compound	case	functional	remark	result
(120) twin boundary in monoclinic ZrO$_2$	-	DFT-HSE06	not checked against measurements	excess energy of the grain boundary per unit area 1.524 J m-2
4H-SiC	vacant C lattice site, 4H polytype, quasi-cubic (k) C site, charge +2, no free-carrier scattering, averaged over directions	PBEsol (partly with r2SCAN force constants) + T-matrix and Boltzmann transport	the same calculation in r2SCAN missed its lab check on dopants that give free carriers; the defect's scattering is probably a little low; from a small supercell, whose images affect the defect strongly; a lower structure may have been missed; this charge state may not be the stable one	threshold defect concentration (10% decrease in lattice thermal conductivity κ$_{lat}$, 300 K) 2.4e+18 per cm³; threshold defect concentration (50% decrease in lattice thermal conductivity κ$_{lat}$, 300 K) 5.1e+19 per cm³
fluorine substituting for oxygen in amorphous indium gallium zinc oxide (In:Ga:Zn = 1:1:2)	at an O site originally bonded to Ga at 1.86 Å, Ga at 1.88 Å, Zn at 1.99 Å, Fermi level at the conduction band minimum, against ½F2 and ½O2	DFT-HSE06	a learned potential made the glass; not checked against measurements; one site in one model; the ion has left its site, so it's more like an interstitial near a neutral vacancy; includes a lasting rearrangement of the glass	E^f (q = -1) 0.47 eV
CoSi$_2$(111) without adsorbates, its outer trilayer consisting of one Co plane between two Si planes	C atom (bonded to 3 H and Si; one of 3 alike) of intact adsorbed SiMe3(OH), coverage 0.91 per nm²	r2SCAN ΔSCF on r2SCAN+rVV10 geometries	not checked against measurements; the hole is probably overscreened in this small cell	core-level C 1s binding-energy shift (relative to C bonded to 3 H and Si in gaseous SiMe3(OH), after adding the adsorbate-free surface's work function) -0.03 eV; final-state (screening) part of the C 1s shift (relative to C bonded to 3 H and Si in gaseous SiMe3(OH), after adding the adsorbate-free surface's work function) -1.57 eV